Calculated properties

* ordered Mg$_{0.5}$Hg$_{0.5}$GeP$_2$ (I$\bar{4}$), +2.4% uniaxial strain along [001]: hybrid DFT (HSE06) computed band gap 1.89 eV